DFT results

monoclinic MoO2(10-1) grown on BeTe(110) was studied in r2SCAN+rVV10 (remark: this method failed a lab check: work of separation), where its work of separation equals 0.769 J/m². Within r2SCAN+rVV10, Rh(110) grown on cubic ZnS(110) (remark: this method failed a lab check: work of separation) is found to have a work of separation of 2.38 J/m². Within r2SCAN+rVV10, P63/mmc Co(10-11) on R-3 MgTiO3(0001), fit 2 (remark: this method failed a lab check: work of separation) is found to have a work of separation of 1.31 J/m². Within r2SCAN+rVV10, Fm-3m Ir(111) on Pm-3m HoTl(111) is found to have a work of separation of 3.80 J/m², a shortest distance across of 2.70 Å and a contact potential of 2.67 eV. SrS(100) grown on RbH(100) was studied in r2SCAN+rVV10, where its work of separation equals 0.602 J/m², its shortest distance across equals 2.83 Å and its interface dipole equals 1.82 eV. Fm-3m SrS(100) on F-43m TmNiSb(110) was studied in r2SCAN+rVV10, where its work of separation equals 0.849 J/m², its shortest distance across equals 2.77 Å and its interface dipole equals -1.12 eV. Within r2SCAN+rVV10, P-3m1 MgCl2(0001) on R-3c Al2O3(0001) is found to have a work of separation of 0.300 J/m², a shortest distance across of 2.78 Å and an interface dipole of -0.592 eV. Within r2SCAN+rVV10, Fe(100) grown on Ba2SnO4(001) (remark: this method failed a lab check: work of separation) is found to have a work of separation of 1.04 J/m².